With HSE12s, we obtain for N-site B (BN) in Co₃CuN (No. 221) (1/8 substitution) a total magnetization of the cell of 47.44 μ_B and a highest spin moment of any atom of 2.127 μ_B.

Calculations on Ga-site Cd (CdGa) in BaGaTaO₅ (No. 15) (1/4 substitution) with r2SCAN meta-GGA yield a total magnetization of the cell of 1 μ_B and a highest spin moment of any atom of 0.185 μ_B.

With r2SCAN meta-GGA, we obtain for neutral interstitial Sc (Scᵢ) in Sc₇NiCl₁₂ (No. 148) (calculated in a cell of 40 atoms) (remark: doubtful) a total magnetization of the cell of 3 μ_B.

Calculations on a neutral Cl vacancy (VCl) (site 1 of 2) in Fr₂AsCl₅ (No. 107) (calculated in a cell of 32 atoms) with N12 yield a total magnetization of the cell of 1 μ_B and a highest spin moment of any atom of 0.389 μ_B.

With DFT (PBEsol), we obtain for Te-site As (AsTe) in Rb₅NaO₂Te (No. 123) (1/4 substitution) a total magnetization of the cell of 1 μ_B and a highest spin moment of any atom of 0.633 μ_B.

Calculations on Ga substituting for Ti in Zn2TiO4 (P4322) (1 in 4) with r2SCAN meta-GGA (remark: doubtful: the moment doesn't fit the electron count, so bands are partly filled on this k-mesh) yield a total magnetization of the cell of 0.556 μ_B and a highest spin moment of any atom of 0.130 μ_B.

Calculations on Cl substituting for Se (3-fold site) in Cs2BaCd2Se4 (C2/m) (1 in 12) with r2SCAN meta-GGA yield a total magnetization of the cell of 1 μ_B and a highest spin moment of any atom of 0.161 μ_B.

Calculations on Sb substituting for Se (site 2 of 2) in ZrSe2 (P63mc) (1 in 16) with r2SCAN+D3(BJ) (remark: doubtful) yield a total magnetization of the cell of 0.446 μ_B and a highest spin moment of any atom of 0.107 μ_B.

Calculations on a neutral P vacancy (VP) (next to 1 Al and 3 In) in ordered In₀.₅Ga₀.₃₇₅Al₀.₁₂₅P (No. 8) (calculated in a cell of 32 atoms) with r2SCAN meta-GGA (remark: doubtful: the moment doesn't fit the electron count, so bands are partly filled on this k-mesh) yield a total magnetization of the cell of 0.778 μ_B and a highest spin moment of any atom of 0.075 μ_B.

With HSE06 hybrid DFT, we obtain for neutral antisite Br on the Sb sublattice (BrSb) in Ca₃SbBr₃ (No. 221) (calculated in a cell of 28 atoms) (remark: doubtful) a total magnetization of the cell of 0.249 μ_B and a highest spin moment of any atom of 0.009 μ_B.

Calculations on a neutral Bi vacancy (VBi) (site 2 of 4) in Bi₄Sb₂Se₃Te₆ (No. 156) (calculated in a cell of 45 atoms) with DD-RSH-CAM (remark: doubtful) yield a total magnetization of the cell of 0.500 μ_B and a highest spin moment of any atom of 0.067 μ_B.

Calculations on Co-site Pt (PtCo) in Ti₃IrCo₂ (No. 123) (1/8 substitution) with HSE06 hybrid DFT (remark: doubtful) yield a total magnetization of the cell of 12.11 μ_B.

Calculations on Sn-site P (PSn) in Sr₂SnO₄ (No. 138) (1/4 substitution) with DFT-LDA (remark: doubtful) yield a total magnetization of the cell of 0.353 μ_B and a highest spin moment of any atom of 0.102 μ_B.

Calculations on Ga-site Cr (CrGa) (site 1 of 2) in gamma-GaSe (1/14 substitution) with mBEEF yield a total magnetization of the cell of 3 μ_B and a highest spin moment of any atom of 3.376 μ_B.

Calculations on a neutral As vacancy (VAs) (site 2 of 2) in YScAs₂O₈ (No. 119) (calculated in a cell of 36 atoms) with HLE17 yield a total magnetization of the cell of 1.032 μ_B and a highest spin moment of any atom of 0.269 μ_B.

With PBEsol+SOC, we obtain for Be-site As (AsBe) in beta-BeO (1/16 substitution) a total magnetization of the cell of 0.998 μ_B, a highest spin moment of any atom of 0.387 μ_B and a highest atom-resolved orbital moment m_L in absolute value of 0.019 μ_B.

Calculations on a neutral Ge vacancy (VGe) (site 2 of 2) in ordered Hf₀.₅Ti₀.₅GeO₄ (No. 3) (calculated in a cell of 24 atoms) with DFT (PBEsol) yield a total magnetization of the cell of 4 μ_B and a highest spin moment of any atom of 0.667 μ_B.

Calculations on Te-site Bi (BiTe) (next to 2 Ba and 2 La) in BaLa₂Te₄ (No. 63) (1/16 substitution) with r2SCAN meta-GGA yield a total magnetization of the cell of 1 μ_B and a highest spin moment of any atom of 0.476 μ_B.

With HLE16, we obtain for In substituting for Ge in CaB2GeO6 (R-3) (1 in 4) a total magnetization of the cell of 1.001 μ_B and a highest spin moment of any atom of 0.087 μ_B.

Calculations on a neutral O vacancy (VO) in SrLa₂RuO₆ (No. 148) (calculated in a cell of 30 atoms) with r2SCAN meta-GGA yield a total magnetization of the cell of 6 μ_B and a highest spin moment of any atom of 1.407 μ_B.

With HSE06+D3(BJ), we obtain for S-site Br (BrS) (site 2 of 4) in Hf₃SnS₄Se₄ (No. 156) (1/12 substitution) (remark: doubtful) a total magnetization of the cell of 0.500 μ_B and a highest spin moment of any atom of 0.111 μ_B.

Calculations on a neutral O vacancy (VO) in CsRb₂IrO₄ (No. 119) (calculated in a cell of 32 atoms) with N12 (remark: doubtful: the moment doesn't fit the electron count, so bands are partly filled on this k-mesh) yield a total magnetization of the cell of 4.705 μ_B and a highest spin moment of any atom of 1.086 μ_B.

Calculations on Br-site Se (SeBr) in RbBrCl₂ (No. 194) (1/8 substitution) with revTPSS yield a total magnetization of the cell of 1 μ_B and a highest spin moment of any atom of 0.486 μ_B.

With r2SCAN+rVV10, we obtain for Fe-site Sb (SbFe) in betaII-Li₂FeSiO₄ (1/4 substitution) a total magnetization of the cell of 11 μ_B and a highest spin moment of any atom of 3.215 μ_B.